amorphous SiO₂ surface bearing 4.1 OH groups per nm², reaction [C2H3O2]* + HfCp2Cl2 → Cl* + [C2H3O2]Hf(C5H5)2Cl (HfCp2Cl2 = dichlorobis(cyclopentadienyl)hafnium) at a full inhibitor layer of acetic acid (bound by AcOH + OH* → C2H3O2* + H2O; 3.4 per nm²), surface cell area 1.45 nm², p = 10 Pa
functional: transition-state theory on optB88-vdW//r2SCAN+rVV10
remark: not checked against measurements; a spectator ligand has slipped on or left its metal; from a constrained structure, not a true saddle; one patch of a glass that a learned potential made; the slab has a lower form; with estimated vibrations
log10 of the net rate per site in s⁻¹, ignoring competing reactions (150 °C): -15.7
log10 of the net rate per site in s⁻¹, ignoring competing reactions (250 °C): -13.3
log10 of the net rate per site in s⁻¹, ignoring competing reactions (350 °C): -11.6